Computed values

Q: What does GGA-PBEsol give for InGaB4N6 (space group Cm) (remark: without LO-TO splitting)?
A: The highest phonon wavenumber at q = 0 (without LO–TO splitting) is 1306 cm⁻¹.

Q: What does GGA-PBEsol give for Li2ClBr (space group No. 115) (P = 1 GPa)?
A: The frequency of the lowest Γ-point optical mode (negative values denote imaginary frequencies) is 79.75 cm⁻¹, the average high-frequency dielectric constant is 2.751, the direction-averaged n(0) is 1.659 and the birefringence (n_e − n_o) is -0.002.

Q: What does HSE give for Pb2HfZrO6 (space group No. 1) (P = 1.5 GPa)?
A: The volume is 14.4 Å³ per atom.

Task: estimate the GGA-PBEsol result for copper (Cu) (ε_biax = +1% in the (110) plane).
Answer: room-temperature resistivity 1.7 μΩ cm
Experiment gives unstrained Cu (fcc, Fm-3m) a resistivity of 1.7 μΩ cm (298 K).